| formula | space group | system | functional | remark | shortest Mg–S bond length, q = 0 [angstrom] | Mg off-site displacement, q = 0 [angstrom] | shortest Mg–S bond length, q = -1 [angstrom] | Mg off-site displacement, q = -1 [angstrom] | shortest Mg–S bond length, q = -2 [angstrom] | Mg off-site displacement, q = -2 [angstrom] |
|---|---|---|---|---|---|---|---|---|---|---|
| 3R-MoS2 | R3m | Mg on Mo's site | DD-RSH-CAM | - | 2.50 | 0.01 | 2.49 | 0.02 | 2.48 | 0.01 |
| 1T-hafnium disulfide | - | magnesium substitutional on hafnium | r²SCAN+rVV10 | this charge state isn't settled | 2.42 | 0.44 | 2.54 | 0.09 | 2.58 | 0.01 |